When AgAuIn2O4 in P2/m is calculated with DFT-LDA (remark: doubtful: it includes the strain energy of another functional's geometry), the mixing enthalpy with respect to R-3m AgInO2 and R-3m AuInO2 is -9.103 meV atom⁻¹.